formula & space group & case & theory & result \\
\hline
Al₂AsSb & R3m & - & HSE06@PBE & calculated VBM–CBM gap 0.96 eV \\
NiAu & C2/m & (100) plane strained biaxially by -3% & DFT (LDA) & magnetization M 0.15 μB per atom \\